Calculations on the N-Si pair (NO–SiGa) in Ga1 In1 O4 Zn1 (P2/m) (Ga and Zn ordered in rows, charge +1, C1 symmetry, local vibrational mode: the highest of 4, mainly a stretch of O-Si) with r2SCAN meta-GGA yield a share of the mode's kinetic energy (on an O 1.64 Å from the defect's Si) of 0.49, a share of the mode's kinetic energy (on the defect's Si) of 0.41 and a share of the mode's kinetic energy (on an O 1.67 Å from the defect's Si) of 0.05.
With r2SCAN ΔSCF on r2SCAN+rVV10 geometries, we obtain for an In atom (bonded to 3 C, and to O of the surface) of intact adsorbed InMe3 on silylated SiO2 (α-cristobalite, (101) face) with 2.4 –OSi(CH₃)₃ and 2.4 residual OH per nm² (0.61 nm⁻² coverage) (remark: its lab check passed, but had no case like this; one of several forms of this termination; its calibration, in a metal, may not carry over) a core-level In 3d5/2 binding energy (from the vacuum level of the adsorbate-free surface, calibrated to one measured line) of 448.70 eV.